Task: estimate the r2SCAN result for BaIr2O6 (P-31m).
Answer: E_form -1.41 eV per atom

Q: What does r2SCAN give for naldrettite (Pd2Sb)?
A: The E_form is -0.45 eV per atom.

Task: estimate the r2SCAN result for a chemically disordered alloy of TixZr1−xSi2 (x = 0.5) (#63).
Answer: E_form -0.57 eV per atom

Task: estimate the r2SCAN result for a chemically disordered alloy of GdxBi1−xVO4 (x = 0.25) (#141).
Answer: E_form -2.40 eV per atom

Task: estimate the r2SCAN result for Al3GaCu2 (#115).
Answer: E_form -0.19 eV per atom

Q: What does r2SCAN give for Fe2DySiC (#63)?
A: The E_form is -0.46 eV per atom.

Q: What does r2SCAN give for a chemically disordered alloy of GexTi1−xO2 (x = 0.119) (#136)?
A: The E_form is -3.13 eV per atom.

Q: What does r2SCAN+rVV10 give for a chemically disordered alloy of GexHg1−xTe (x = 0.867) (#160)?
A: The E_form is -0.04 eV per atom.

Task: estimate the r2SCAN result for Pd2ThGe2 (#139).
Answer: E_form -0.84 eV per atom

Q: What does r2SCAN give for a chemically disordered alloy of Ni3Ge0.75Fe0.25 (#221)?
A: The E_form is -0.20 eV per atom.

Q: What does r2SCAN+rVV10 give for a chemically disordered alloy of Ti(Te1−xSex)2 (x = 0.262) (#164)?
A: The E_form is -0.95 eV per atom.

Q: What does r2SCAN give for a chemically disordered alloy of LaPdxNi1−xGe2 (x = 0.75) (#63)?
A: The E_form is -0.87 eV per atom.

Q: What does r2SCAN give for NbS (#187)?
A: The E_form is -1.07 eV per atom.

Q: What does r2SCAN give for Sc5As4Te (#71)?
A: The E_form is -1.55 eV per atom.

Task: estimate the r2SCAN result for a chemically disordered alloy of HfxZr1−xSiO4 (x = 0.5) (#141).
Answer: E_form -3.44 eV per atom

Q: What does r2SCAN give for Pd2YO4 (#88)?
A: The E_form is -1.81 eV per atom.

Task: estimate the r2SCAN result for LaRu2Ge2 (I4/mmm).
Answer: E_form -0.74 eV per atom

Q: What does r2SCAN give for a chemically disordered alloy of Ir1−xPdx (x = 0.746) (#225)?
A: The E_form is 0.09 eV per atom.

Q: What does r2SCAN give for a chemically disordered alloy of ZnS1−xOx (x = 0.031) (#216)?
A: The E_form is -0.99 eV per atom.

Q: What does r2SCAN+rVV10 give for TaZr2S6 (#12)?
A: The E_form is -1.56 eV per atom.

Q: What does r2SCAN give for ZrHfO4 (#4)?
A: The E_form is -3.75 eV per atom.

Q: What does r2SCAN+rVV10 give for CsOH (#11)?
A: The E_form is -1.44 eV per atom.
When CsOH (Cmcm) is measured, the formation enthalpy is -417.2 kJ/mol (298 K).

Q: What does r2SCAN+U+rVV10 give for CoSr2O2Br2 (#139)?
A: The E_form is -2.33 eV per atom.

Task: estimate the r2SCAN result for BaLa2PdO5 (P4/mbm).
Answer: E_form -2.90 eV per atom

Q: What does r2SCAN give for a chemically disordered alloy of Sr(RuxSb1−x)2O6 (x = 0.75) (#162)?
A: The E_form is -1.76 eV per atom.

Q: What does r2SCAN give for CuGePS (R3m)?
A: The E_form is -0.29 eV per atom.

Task: estimate the r2SCAN+rVV10 result for a chemically disordered alloy of GexSr1−xTe (x = 0.486) (#225).
Answer: E_form -0.98 eV per atom

Q: What does r2SCAN+rVV10 give for alpha-Bi2O2(SeO3) (Aem2)?
A: The E_form is -1.26 eV per atom.
Measurements on Bi2O2(SeO3) (Aem2) find a formation enthalpy of -959.49 kJ/mol, or -1.2431 eV/atom (298.15 K, determinations scatter widely, none recommended, calorimetry).

Q: What does r2SCAN give for Y7LaO12 (#15)?
A: The E_form is -3.83 eV per atom.

Q: What does r2SCAN give for a chemically disordered alloy of (YxIn1−x)2O3 (x = 0.625) (#206)?
A: The E_form is -3.08 eV per atom.

Task: estimate the r2SCAN result for a chemically disordered alloy of SrxBa1−xNbO3 (x = 0.25) (#221).
Answer: E_form -3.11 eV per atom

Q: What does r2SCAN+rVV10 give for C6H5Ag2BrO5S (#14)?
A: The E_form is -0.43 eV per atom.